Simulation summary

[LAK on r²SCAN geometries] amorphous mixed oxide of indium, gallium and zinc in the atomic proportions 3:2:1, Ga atom (bonded to 4 O at 1.83 to 1.90 Å), quenched, defect-free, sample ID 6 (remark: such values missed their lab check; a learned potential made the glass): ⁷¹Ga C_Q = 16.5 MHz